DFT results

amorphous InGaZnO_x (In/Ga/Zn molar ratio 10/1/1), O atom (neighbours Ga at 1.88 Å (which has 4 O), In at 2.10 Å (6 O), In at 2.25 Å (5 O), Zn at 2.44 Å (5 O); 3.33 Å from the defect) at an O vacancy (charge +2; the missing O was bonded to 3 In and 1 Ga; nearest metals Ga at 2.0 Å, In at 2.3 Å, In at 2.4 Å, In at 2.9 Å and In at 3.5 Å); LAK with a full core hole on r²SCAN geometries (remark: such values missed their lab check; a learned potential made the glass; includes a lasting rearrangement of the glass); O K-edge XAS onset shift vs. the same atom in the defect-free structure -0.77 eV; E_centroid(with defect) − E_centroid(without defect) for the same atom's O K-edge absorption -0.47 eV
amorphous InGaZnO_x (In/Ga/Zn molar ratio 1/4/1), O atom (neighbours Ga at 1.82 Å (which has 4 O), Ga at 1.87 Å (5 O), Ga at 2.03 Å (5 O); 2.81 Å from the defect) at an O vacancy (charge 0; the missing O was bonded to 1 In and 2 Ga; nearest metals Ga at 1.8 Å, In at 1.8 Å, Ga at 2.6 Å, Ga at 3.3 Å and Ga at 3.3 Å); LAK with a full core hole on r²SCAN geometries (remark: such values missed their lab check; a learned potential made the glass); O K-edge XAS onset shift vs. the same atom in the defect-free structure -0.22 eV; E_centroid(with defect) − E_centroid(without defect) for the same atom's O K-edge absorption 0.01 eV
amorphous In-Ga-O with In:Ga = 1:5, O atom (of a hydroxyl; neighbours Ga at 2.02 Å (which has 5 O), Ga at 2.15 Å (5 O), In at 2.32 Å (6 O); H at 0.991 Å; 0.99 Å from the defect) at interstitial H (charge +1; as a hydroxyl; nearest metals Ga at 2.5 Å, Ga at 2.6 Å, In at 2.8 Å, Ga at 2.8 Å and Ga at 2.8 Å); r²SCAN with half a core hole (remark: such values missed their lab check; a learned potential made the glass; includes a lasting rearrangement of the glass); O K-edge XAS onset shift vs. the same atom in the defect-free structure 1.61 eV; E_centroid(with defect) − E_centroid(without defect) for the same atom's O K-edge absorption 0.88 eV
amorphous In-Zn-O with In:Zn = 5:1, O atom (of a hydroxyl; neighbours In at 2.18 Å (which has 6 O), In at 2.29 Å (6 O), In at 2.56 Å (6 O); H at 0.975 Å; 0.97 Å from the defect) at interstitial H (charge +1; as a hydroxyl; nearest metals Zn at 2.5 Å, In at 2.6 Å, In at 2.7 Å, In at 2.9 Å and In at 3.1 Å); r²SCAN with a full core hole (remark: such values missed their lab check; a learned potential made the glass); O K-edge XAS onset shift vs. the same atom in the defect-free structure 1.88 eV; E_centroid(with defect) − E_centroid(without defect) for the same atom's O K-edge absorption 0.94 eV
amorphous InGaZnO_x (In/Ga/Zn molar ratio 3/2/1), O atom (neighbours Ga at 1.81 Å (which has 4 O), Ga at 1.88 Å (5 O), In at 2.10 Å (6 O); 3.44 Å from the defect) at an O vacancy (charge 0; the missing O was bonded to 3 In and 1 Ga; nearest metals In at 1.9 Å, In at 2.1 Å, In at 2.4 Å, Ga at 2.4 Å and Ga at 3.7 Å); r²SCAN with half a core hole (remark: such values missed their lab check; a learned potential made the glass; it may ionize in a larger cell); O K-edge XAS onset shift vs. the same atom in the defect-free structure -0.10 eV; E_centroid(with defect) − E_centroid(without defect) for the same atom's O K-edge absorption 0.08 eV
amorphous In-Zn-O with In:Zn = 1:5, O atom (neighbours Zn at 1.96 Å (which has 4 O), Zn at 2.01 Å (4 O), Zn at 2.04 Å (4 O), In at 2.17 Å (3 O); 2.91 Å from the defect) at an O vacancy (charge 0; the missing O was bonded to 2 In and 2 Zn; nearest metals In at 1.7 Å, Zn at 1.9 Å, Zn at 2.1 Å, In at 2.9 Å and Zn at 3.2 Å); LAK with a full core hole on r²SCAN geometries (remark: such values missed their lab check; a learned potential made the glass; it may ionize in a larger cell); O K-edge XAS onset shift vs. the same atom in the defect-free structure -0.18 eV; E_centroid(with defect) − E_centroid(without defect) for the same atom's O K-edge absorption 0.12 eV
amorphous In-Zn-O with In:Zn = 1:2, O atom (neighbours Zn at 1.92 Å (which has 4 O), Zn at 1.95 Å (4 O), In at 2.09 Å (6 O); 3.96 Å from the defect) at an O vacancy (charge 0; the missing O was bonded to 2 In and 2 Zn; nearest metals In at 1.5 Å, Zn at 1.9 Å, In at 2.6 Å, Zn at 3.0 Å and Zn at 3.0 Å); LAK with a full core hole on r²SCAN geometries (remark: such values missed their lab check; a learned potential made the glass); O K-edge XAS onset shift vs. the same atom in the defect-free structure -0.08 eV; E_centroid(with defect) − E_centroid(without defect) for the same atom's O K-edge absorption 0.10 eV
InGaZnO4 (amorphous), O atom (of a hydroxyl; neighbours Ga at 1.88 Å (which has 4 O), In at 2.23 Å (6 O); H at 0.992 Å; 0.99 Å from the defect) at interstitial H (charge +1; as a hydroxyl; nearest metals Ga at 2.5 Å, Ga at 2.5 Å, In at 2.8 Å, In at 2.8 Å and Ga at 3.2 Å); LAK with a full core hole on r²SCAN geometries (remark: such values missed their lab check; a learned potential made the glass; includes a lasting rearrangement of the glass); O K-edge XAS onset shift vs. the same atom in the defect-free structure 2.03 eV; E_centroid(with defect) − E_centroid(without defect) for the same atom's O K-edge absorption 1.24 eV
amorphous Ga-Zn-O with Ga:Zn = 1:1, O atom (neighbours Ga at 1.90 Å (which has 4 O), Zn at 1.99 Å (4 O), Zn at 2.15 Å (5 O), Zn at 2.21 Å (4 O); 2.55 Å from the defect) at an O vacancy (charge 0; the missing O was bonded to 2 Ga and 1 Zn; nearest metals Zn at 1.5 Å, Ga at 1.6 Å, Ga at 2.5 Å, Zn at 3.0 Å and Ga at 3.3 Å); r²SCAN with half a core hole (remark: such values missed their lab check; a learned potential made the glass); O K-edge XAS onset shift vs. the same atom in the defect-free structure -0.06 eV; E_centroid(with defect) − E_centroid(without defect) for the same atom's O K-edge absorption -0.53 eV
amorphous Ga-Zn-O with Ga:Zn = 5:1, O atom (neighbours Ga at 1.89 Å (which has 4 O), Ga at 1.91 Å (5 O), Ga at 2.05 Å (5 O); 2.55 Å from the defect) at an O vacancy (charge +2; the missing O was bonded to 3 Ga and 1 Zn; nearest metals Ga at 1.9 Å, Ga at 2.3 Å, Zn at 2.5 Å, Ga at 2.8 Å and Ga at 3.0 Å); r²SCAN with half a core hole (remark: such values missed their lab check; a learned potential made the glass; includes a lasting rearrangement of the glass); O K-edge XAS onset shift vs. the same atom in the defect-free structure 0.05 eV; E_centroid(with defect) − E_centroid(without defect) for the same atom's O K-edge absorption -0.31 eV
amorphous In-Ga-Zn oxide (In:Ga:Zn = 2:3:1), O atom (neighbours Ga at 2.02 Å (which has 5 O), In at 2.11 Å (4 O), In at 2.14 Å (5 O); 2.54 Å from the defect) at an O vacancy (charge 0; the missing O was bonded to 2 In and 2 Ga; nearest metals Ga at 1.6 Å, In at 2.0 Å, In at 2.2 Å, Ga at 2.2 Å and Zn at 3.5 Å); r²SCAN with a full core hole (remark: such values missed their lab check; a learned potential made the glass); O K-edge XAS onset shift vs. the same atom in the defect-free structure -0.22 eV; E_centroid(with defect) − E_centroid(without defect) for the same atom's O K-edge absorption -0.01 eV
amorphous In-Ga oxide (In:Ga = 1:2), O atom (neighbours Ga at 1.83 Å (which has 4 O), Ga at 1.85 Å (4 O), In at 2.09 Å (6 O); 3.5 Å from the defect) at an O vacancy (charge +2; the missing O was bonded to 1 In and 2 Ga; nearest metals In at 2.4 Å, Ga at 2.5 Å, Ga at 2.6 Å, Ga at 2.8 Å and Ga at 3.2 Å); LAK with a full core hole on r²SCAN geometries (remark: such values missed their lab check; a learned potential made the glass; includes a lasting rearrangement of the glass); O K-edge XAS onset shift vs. the same atom in the defect-free structure -0.52 eV; E_centroid(with defect) − E_centroid(without defect) for the same atom's O K-edge absorption -0.04 eV
amorphous In-Ga oxide (In:Ga = 3:1), O atom (of a hydroxyl; neighbours Ga at 2.00 Å (which has 6 O), In at 2.14 Å (6 O); H at 0.979 Å; 0.98 Å from the defect) at interstitial H (charge +1; as a hydroxyl; nearest metals Ga at 2.5 Å, In at 2.5 Å, Ga at 2.7 Å, In at 2.7 Å and Ga at 3.0 Å); r²SCAN with half a core hole (remark: such values missed their lab check; a learned potential made the glass; includes a lasting rearrangement of the glass); O K-edge XAS onset shift vs. the same atom in the defect-free structure 1.62 eV; E_centroid(with defect) − E_centroid(without defect) for the same atom's O K-edge absorption 1.02 eV
amorphous In-Zn-O with In:Zn = 2:1, O atom (neighbours Zn at 1.93 Å (which has 4 O), Zn at 2.07 Å (3 O), In at 2.16 Å (6 O), In at 2.41 Å (6 O); 3.54 Å from the defect) at an O vacancy (charge 0; the missing O was bonded to 1 In and 2 Zn; nearest metals Zn at 1.7 Å, In at 1.8 Å, Zn at 2.4 Å, In at 3.5 Å and In at 3.5 Å); r²SCAN with a full core hole (remark: such values missed their lab check; a learned potential made the glass; includes a lasting rearrangement of the glass); O K-edge XAS onset shift vs. the same atom in the defect-free structure 0.53 eV; E_centroid(with defect) − E_centroid(without defect) for the same atom's O K-edge absorption 0.02 eV
amorphous InGaZnO_x (In/Ga/Zn molar ratio 2/1/1), O atom (of a hydroxyl; neighbours In at 2.13 Å (which has 4 O), In at 2.39 Å (6 O), In at 2.57 Å (6 O); H at 0.968 Å; 0.97 Å from the defect) at interstitial H (charge +1; as a hydroxyl; nearest metals In at 2.6 Å, In at 2.8 Å, In at 2.8 Å, In at 3.0 Å and Ga at 3.1 Å); LAK with a full core hole on r²SCAN geometries (remark: such values missed their lab check; a learned potential made the glass); O K-edge XAS onset shift vs. the same atom in the defect-free structure 1.94 eV; E_centroid(with defect) − E_centroid(without defect) for the same atom's O K-edge absorption 0.69 eV
amorphous InGaZnO_x (In/Ga/Zn molar ratio 5/1/3), O atom (neighbours Zn at 1.93 Å (which has 4 O), Zn at 1.97 Å (4 O), Zn at 1.98 Å (4 O), In at 2.40 Å (5 O); 3.06 Å from the defect) at an O vacancy (charge 0; the missing O was bonded to 3 In and 1 Zn; nearest metals Zn at 1.7 Å, In at 2.0 Å, In at 2.2 Å, In at 2.8 Å and Zn at 3.0 Å); LAK with a full core hole on r²SCAN geometries (remark: such values missed their lab check; a learned potential made the glass; it may ionize in a larger cell); O K-edge XAS onset shift vs. the same atom in the defect-free structure -0.27 eV; E_centroid(with defect) − E_centroid(without defect) for the same atom's O K-edge absorption -0.01 eV